Simulation summary

crystal & symmetry & system & theory & remark & valence band maximum below the vacuum level [eV] \\
\hline
(11$\bar{2}$0) AlGaScN$_{3}$ surface & #156 & 8.1 Å thin film & r²SCAN & - & 4.66 \\
Mo$_{3}$S$_{4}$Se$_{2}$ & #8 & 2D sheet, 2L & DFT-LDA & doubtful & 5.52 \\
FeAsS & P21/c & (010) surface, 11.2 Å film & r2SCAN+rVV10 & doubtful & 4.95 \\
(10$\bar{1}$0) Zn$_{3}$SnMg$_{2}$S$_{3}$Se$_{3}$ surface & #157 & 18.1 Å thin film & r²SCAN & - & 4.98 \\
InAl3As4 & Cm & (010) surface, 10.2 Å film & r²SCAN & - & 5.55 \\
MoWO$_{4}$ & - & 2D sheet & HSE06@PBE & - & 6.82 \\
(110) LiPS$_{3}$ surface & #12 & 5.6 Å thin film & PBE0@PBE & - & 7.53 \\
(11$\bar{2}$0) SnPb$_{2}$S$_{2}$Se surface & #156 & 4.3 Å thin film & r²SCAN & - & 4.82 \\
(11$\bar{2}$0) Zn$_{4}$SSe$_{2}$Te surface & #156 & 4.1 Å thin film & GGA-PBE & - & 5.94 \\
(11$\bar{2}$0) Al$_{2}$AsSb surface & #160 & 6.3 Å thin film & PBE0@PBE & - & 5.74 \\
(11$\bar{2}$0) AlGa$_{2}$As$_{2}$Sb surface & #156 & 4.2 Å thin film & GGA-PBEsol & - & 5.24 \\
HfSiO4 & Cmmm & (010) surface, 9.8 Å film & GGA-PBE & - & 6.80 \\